With r²SCAN, we obtain for a neutral oxygen vacancy (V_{O}) (site 3 of 7) in BaCrO7P2 (space group P-1) (44-atom supercell, elemental reference states) a defect formation enthalpy ΔHf of 4.35 eV.

With r²SCAN, we obtain for a neutral niobium vacancy (V_{Nb}) (site 1 of 2) in C5Hf2Nb2Ti (space group R3m) (40-atom supercell, elemental reference states) a defect formation enthalpy ΔHf of 7.16 eV.

With r2SCAN+D3(BJ)-ATM, we obtain for a neutral O vacancy (3-fold site) in La4Zr3O12 (space group R-3) (38-atom cell, from the pure elements) a defect formation enthalpy ΔHf of 6.74 eV.

With r²SCAN, we obtain for a neutral yttrium vacancy (V_{Y}) in Ni2YZn3 (space group P6/mmm) (36-atom supercell, elemental reference states) a defect formation enthalpy ΔHf of 4.11 eV.

Calculations on a neutral tellurium vacancy (V_{Te}) (site 2 of 2) in GaSb3Te4Y8 (space group R-3m) (32-atom supercell, elemental reference states) with LDA (remark: doubtful: it includes the strain energy of another functional's geometry) yield a defect formation enthalpy ΔHf of 4.41 eV.

Calculations on a neutral Ca vacancy in Ca2RhIn3 (space group P63/mmc) (36-atom cell, from the pure elements) with BEEF-vdW (remark: doubtful: it includes the strain energy of another functional's geometry) yield a defect formation enthalpy ΔHf of 1.78 eV.

With GGA-PBEsol, we obtain for a neutral Yb vacancy in YbPt2B (space group P6222) (36-atom cell, from the pure elements) a defect formation enthalpy ΔHf of 4.35 eV.

Calculations on a neutral oxygen vacancy (V_{O}) (site 2 of 5) in FH4MnO5P (space group P-1) (24-atom supercell, elemental reference states) with HSE (remark: doubtful: it includes the strain energy of another functional's geometry) yield a defect formation enthalpy ΔHf of 4.50 eV.

Calculations on a neutral Ga vacancy (site 1 of 3) in GaBAs2 (space group P3m1) (48-atom cell, from the pure elements) with PET-OMat-S (machine-learned potential) yield a defect formation enthalpy ΔHf of 1.43 eV.

Calculations on a neutral Al vacancy (next to 2 Ag, 8 Al and 2 Cu) in TiAgCuAl9 (space group P4mm) (24-atom cell, from the pure elements) with PET-OMat-S (machine-learned potential) yield a defect formation enthalpy ΔHf of 0.20 eV.

With PET-MAD-S 1.6 (machine-learned potential), we obtain for a neutral arsenic vacancy (V_{As}) (site 2 of 6) in ordered InP0.125As0.75Sb0.125 (space group Cm) (32-atom supercell, elemental reference states) a defect formation enthalpy ΔHf of 2.61 eV.

With rVV10, we obtain for a neutral platinum vacancy (V_{Pt}) (site 2 of 2) in Pt4S10Ti (space group P-3m1) (45-atom supercell, elemental reference states) a defect formation enthalpy ΔHf of 4.00 eV.

Calculations on neutral yttrium on the potassium site (Y_{K}) (site 1 of 2) in K2S4SbY (space group P2/m) (32-atom supercell, elemental reference states) with r2SCAN+D3(BJ) yield a defect formation enthalpy ΔHf of 0.06 eV.

Calculations on a neutral rhodium vacancy (V_{Rh}) (14-fold site) in B2GeLa3Rh9 (space group P-3m1) (30-atom supercell, elemental reference states) with r²SCAN yield a defect formation enthalpy ΔHf of 0.96 eV.

With r2SCAN+D3(BJ), we obtain for a neutral selenium vacancy (V_{Se}) (next to 1 In) in InSe3Y (space group P3m1) (35-atom supercell, elemental reference states) a defect formation enthalpy ΔHf of 2.22 eV.

With GGA-PBEsol, we obtain for a neutral platinum vacancy (V_{Pt}) in Cu2MnPt (space group P4/mmm) (32-atom supercell, elemental reference states) a defect formation enthalpy ΔHf of 2.58 eV.